DFT results

r²SCAN+rVV10 with HSE06 band edges predicts that SrFI/PtSSe bilayer has a ΔEc (SrFI relative to PtSSe) of 2.08 eV.
r²SCAN+rVV10 with HSE06 band edges gives WSe2/GaSe bilayer a ΔEc (WSe2 relative to GaSe) of -0.168 eV.
r²SCAN+rVV10 with HSE06 band edges gives WSi2N4/BiBrTe bilayer a ΔEc (WSi2N4 relative to BiBrTe) of 1.51 eV.
r²SCAN+rVV10 with HSE06 band edges gives Mo0.25W0.75Te2/GaSe bilayer a ΔEc (Mo0.25W0.75Te2 relative to GaSe) of -0.282 eV.
r²SCAN+rVV10 with HSE06 band edges gives WS2/GaTe bilayer a ΔEc (WS2 relative to GaTe) of -0.270 eV.
r²SCAN+rVV10 with HSE06 band edges gives WTeSe/ZrSSe bilayer a ΔEc (WTeSe relative to ZrSSe) of 0.981 eV.
r²SCAN+rVV10 with HSE06 band edges predicts that WSeS/In2Se3-tet bilayer has a ΔEc (WSeS relative to In2Se3-tet) of -0.0168 eV.
r²SCAN+rVV10 with HSE06 band edges predicts that HfSeS on WSeS has a ΔEc (HfSeS relative to WSeS) of -0.725 eV.
r²SCAN+rVV10 with HSE06 band edges predicts that Sb2Te2Se/Bi2Te2Se bilayer has a ΔEc (Sb2Te2Se relative to Bi2Te2Se) of 0.546 eV.
r²SCAN+rVV10 with HSE06 band edges predicts that CH on WTe2 has a ΔEc (CH relative to WTe2) of 2.49 eV.
r²SCAN+rVV10 with HSE06 band edges predicts that CaFI/GeH bilayer has a ΔEc (CaFI relative to GeH) of 1.41 eV.
r²SCAN+rVV10 with HSE06 band edges gives CdBr2 on WSi2N4 a ΔEc (CdBr2 relative to WSi2N4) of -0.598 eV.